Computed values

crystal	system	theory	remark	result
loss of one H atom from adsorbed Ni(CH2CHCH2) to the Ni(111) surface, leaving Ni(CH2CHCH)* and H*	-	harmonic transition-state theory on RPBE//rev-vdW-DF2	-	log10(kf/s⁻¹) at 200 °C 2.3; log10(kf/s⁻¹) at 300 °C 4.0; log10(kf/s⁻¹) at 400 °C 5.2; log10 kb (s⁻¹ per site, unit coverages) at 300 °C 9.6
N substituting for O near the a-Al2O3/a-InGaZn4O7 interface	within a-InGaZn4O7, 2.2 Å beyond interface 1, first shell of 4 Zn	TASK	one site in one model; the glass itself may hold the carrier; includes a wider rearrangement of the stack; the same calculation in HSE06 missed its lab check	(+5/+4) charge transition level above the a-InGaZn4O7 VBM 0.33 eV; (+4/0) charge transition level above the a-InGaZn4O7 VBM 0.23 eV
reaction Co(iPr-dad)2* → Co(CH3CH(CH3)NCHCNCH(CH3)CH3)(iPr-dad)* + H* on Co/Si-terminated CoSi(100) precovered with 0.6 iPr-dad per nm²	1.56 nm² cell, iPr-dad: 1,4-diisopropyl-1,4-diazabutadiene	harmonic transition-state theory on rev-vdW-DF2	this method missed its lab check on clean surfaces' barriers; any barrier to entering the layer is left out; may be too fast, as any rise to the separated fragments isn't counted	log10 γ (reaction probability per gas-phase collision with the surface, no blocking by the layer, 300 °C) 0.0
β-Si3N4	boron–carbon defect pair (B_Si–C_Si), μ_tot(q = 0) = 1 μB, μ_tot(q = -1) = 0 μB, q = 0 in a metastable atomic configuration	HSE06 + one-dimensional multiphonon theory	the pair isn't bound at some charges; from an extrapolated curve; near or past the s-wave limit, so it only shows fast capture; such values missed their lab check badly, and real capture can be far faster	direct multiphonon-emission cross section for valence-band hole capture at 300 K, q = -1 2.8e-13 cm²; direct multiphonon-emission cross section for valence-band hole capture at 150 K, q = -1 5.7e-13 cm²; direct multiphonon-emission cross section for valence-band hole capture at 450 K, q = -1 1.9e-13 cm²; hole capture coefficient Cp at 300 K by direct multiphonon capture, initial charge state -1 3.3e-06 cm³/s; Ea(σp) near 300 K, q = -1 before capture -0.03 eV